Calculated properties

amorphous InGaZnO4 (cooled at 270 K/ps), O atom (neighbours Zn at 1.92 Å (which has 3 O), Zn at 1.95 Å (4 O), Zn at 2.05 Å (5 O), In at 2.16 Å (6 O); 2.74 Å from the defect) at interstitial H (charge -1; as H on metal; nearest metals Zn at 1.7 Å, In at 1.8 Å, Ga at 2.5 Å, Zn at 3.3 Å and Zn at 3.3 Å) by LAK ΔSCF on r²SCAN geometries (remark: not checked against measurements; a learned potential made the glass; usually not the lowest form at this charge; without the cell's charged background, about 0.2 eV higher per unit of positive charge) → O 1s core-level binding energy shift relative to the O average in the defect-free film -0.27 eV